crystal  space group  system  method  remark  result  experiment
Nb8Ni  I4/mmm  -  AM05  -  density of states N(E) averaged over approximately EF ± 0.2 eV 1.001 states/eV per atom  -
Pb2SSe3Zn2  P3m1  -  HSE12  -  theoretical bandgap 1.61 eV  -
Cd2Se5Zn3  I-4m2  (001)-plane biaxial strain: +3.6%, cell clamped out of plane  DFT (r2SCAN)  -  mh* (harmonic average over directions) 0.259 m₀; strain energy 23.51 meV/atom; mean in-plane normal stress in the tension-positive convention 3.866 GPa  -
LaO6SbTa  P312  -  DFT (r2SCAN)  -  enthalpy of formation -2.73 eV atom⁻¹  -
Cd3SnSi2O8  C2/m  -  Hartree-Fock  -  median ħω of optical transitions 16.56 eV  -
SSeSnZn  P2/m  -  AM05  doubtful: it includes the strain energy of another functional's geometry  enthalpy of formation -0.36 eV atom⁻¹  -
CuAu-type CuInS2  -  uniaxially strained by +0.5% along [110]  MS2  -  strain energy 0.050 meV/atom; σ (uniaxial, tension positive) 0.206 GPa  -
NiPtZr2  Pmc21  -  MACE-MPA-0 (machine-learned potential)  -  enthalpy of formation -0.75 eV atom⁻¹  -
spinel GeNi2O4  -  -  vdW-DF2  -  theoretical bandgap 0.76 eV  -
Hf3Zr6Ti3Fe2Se4  P31m  -  rVV10  -  density of states N(E) averaged over approximately EF ± 0.4 eV 0.831 states/eV per atom  -
Pb2SiO4  Pnma  -  SevenNet-0 (machine-learned potential)  -  enthalpy of formation -1.90 eV atom⁻¹  Pb2SiO4 (phase not stated): formation enthalpy = -312.7 kcal/mol, or -1.937 eV/atom (298 K)
AlNiPdTi  P-6m2  (10-10)-plane biaxial strain: +2%, cell clamped out of plane  DFT (PBEsol)  -  density of states N(E) averaged over approximately EF ± 0.2 eV 0.762 states/eV per atom; strain energy 12.36 meV/atom; mean in-plane normal stress in the tension-positive convention 6.816 GPa  -
As4MgO8  P-1  -  MACE-MPA-0 (machine-learned potential)  -  isotropic shear modulus μ (Hill approximation) 18.88 GPa; VRH-averaged elastic modulus E 47.48 GPa; Poisson's ratio from the Hill-averaged bulk and shear moduli 0.258; vL (polycrystal) 3.899 km s⁻¹; transverse elastic wave velocity in the polycrystal 2.227 km s⁻¹; Debye temperature derived from elastic moduli 297.6 K  -
YLiO2  P63/mmc  -  TASK  -  mh* (harmonic average over directions) 1.508 m₀; median ħω of optical transitions 11.21 eV  -
Bi2Pb2S5  P3m1  P3m1 ordered phase, 21% dissimilar pairs  rev-vdW-DF2  -  volume 25.9 Å^3/atom  -
As4HgSc4Se  R3m  -  DFT (PBEsol)  doubtful  electron band mass 2.33 m₀  -
BaAgInGa2  Imm2  -  SevenNet-l3i5 (machine-learned potential)  -  enthalpy of formation -0.40 eV atom⁻¹  -
HfMn2O8W  Cmmm  -  MACE-MPA-0 (machine-learned potential)  -  volume 12.0 Å^3/atom  -
Cu3Ni5  R-3m  -  DFT (PBEsol)  doubtful  net spin moment 0.23 Bohr magnetons per atom  -
AgTeS2  Pmn21  -  DFT (PBEsol)  doubtful: the average over energy may be far from the value at the Fermi level itself, and can even change the other way  density of states N(E) averaged over approximately EF ± 0.2 eV 0.241 states/eV per atom  -
CuNi2Sn2  P3m1  -  DFT-LDA  -  density of states N(E) averaged over approximately EF ± 0.2 eV 0.359 states/eV per atom  -
C5MoSi4  R3m  -  MACE-MPA-0 (machine-learned potential)  -  single-crystal elastic constant C44 102.0 GPa; Poisson's ratio from the Hill-averaged bulk and shear moduli 0.240; vL (polycrystal) 9.453 km s⁻¹; transverse elastic wave velocity in the polycrystal 5.529 km s⁻¹; Debye temperature derived from elastic moduli 822.6 K  -
HgTe5Zn4  R3m  -  DFT-LDA  doubtful: it includes the strain energy of another functional's geometry  enthalpy of formation -0.31 eV atom⁻¹  -
Al2Ti2W  P4/mbm  -  DFT (PBEsol)  -  theoretical bandgap 0.00 eV  -